Formula & Symmetry & Functional & Volume [Å³/atom] \\
\hline
NaLaZr$_2$O$_6$ & Fm$\bar{3}$m & MACE-MPA-0+D3(BJ) (machine-learned potential) & 14.1 \\